- wet-etch step in which aqueous F⁻ together with NH4⁺ breaks the Si-O bond of Si(OH)F2-OSiH3 (cluster model for SiO2), 3 further explicit waters, etchant at 1 mol/L, its parts already together, associative path: ωB97M-V/C-PCM//B3LYP-D4 (remark: this method missed its lab check; the vibrations don't confirm a saddle) Gibbs energy of the fourth transition state relative to the separated reactants (Si-O breaks, 25 °C) 30.1 kJ/mol
- the aqueous cleavage of the Si-O bond of SiF3-OB(OH)2 (a cluster model of borosilicate glass) by HF2⁻, 3 further explicit waters, etchant at 1 mol/L, associative path: ωB97M-V/SMD//B3LYP-D4 (remark: this method missed its lab check) Gibbs energy of the fourth transition state relative to the separated reactants (Si-O breaks and H transfer, 25 °C) -15.8 kJ/mol, Gibbs energy of the product complex relative to the separated reactants (25 °C) -68.3 kJ/mol
- cleavage of the Ge–Ge bond in GeHF2-GeH3 (Ge cluster model) by F⁻ in aqueous solution, 3 further explicit waters, etchant at 1 mol/L, associative path: r²SCAN-D4/SMD//B3LYP-D4 (remark: this method missed its lab check) Gibbs energy of the fourth transition state relative to the separated reactants (H transfer, 25 °C) 94.0 kJ/mol, Gibbs energy of the product complex relative to the separated reactants (25 °C) -11.5 kJ/mol
- aqueous cleavage of the Si-Ge bond of Si(OSiH3)3-GeH3 (a cluster model of SiGe under its native oxide) by F⁻, 3 further explicit waters, etchant at 1 mol/L, associative path: PBE0-D3(BJ)/SMD//B3LYP-D4 (remark: this method missed its lab check) Gibbs energy of the fourth transition state relative to the separated reactants (H transfer, 25 °C) 47.3 kJ/mol, Gibbs energy of the product complex relative to the separated reactants (25 °C) -47.8 kJ/mol
- the aqueous cleavage of the Si-N bond of SiF3-NHSiH3 (a cluster model of silicon nitride) by HF2⁻ with NH4⁺, 3 further explicit waters, etchant at 1 mol/L, its parts already together, associative path: LC-ωPBE-D3(BJ)/SMD//B3LYP-D4 (remark: this method missed its lab check; no saddle was found, so a constrained structure stands in for it) Gibbs energy of the fourth transition state relative to the separated reactants (Si-N breaks, 25 °C) -41.2 kJ/mol
- the aqueous cleavage of the Si-O bond of SiF3-OSi(OSiH3)3 (a cluster model of SiO2) by acid hydrolysis with H3O⁺, 3 further explicit waters, etchant at 1 mol/L, associative path: ωB97M-V/C-PCM//B3LYP-D4 (remark: this method missed its lab check; probably too high, as the hydronium must stay beside the bond) Gibbs energy of the fourth transition state relative to the separated reactants (Si-O breaks, 25 °C) 83.6 kJ/mol, Gibbs energy of the product complex relative to the separated reactants (25 °C) 67.7 kJ/mol
- the aqueous cleavage of the Si-N bond of Si(NHSiH3)2F-NHSiH3 (a cluster model of silicon nitride) by HF with HCl, 3 further explicit waters, etchant at 1 mol/L, its parts already together, associative path: ωB97M-V/C-PCM//B3LYP-D4 (remark: this method missed its lab check; in ωB97M-V/SMD it lies below a neighboring minimum, so is no barrier from that side) Gibbs energy of the fourth transition state relative to the separated reactants (H transfer, 25 °C) -36.0 kJ/mol
- the aqueous cleavage of the Y-O bond of Y(OH)F(H2O)-OY(OH)2(H2O) (a cluster model of Y2O3) by H3PO4, 3 further explicit waters, etchant at 1 mol/L, a path on which the metal first binds the new group: ωB97M-V/SMD//B3LYP-D4 (remark: this method missed its lab check; the vibrations don't confirm a saddle; includes the metal's uptake of water; the metal may hold too few waters; forms with a further bridge, which can be much lower, were left out) Gibbs energy of the fourth transition state relative to the separated reactants (Y-O breaks, 25 °C) -139.7 kJ/mol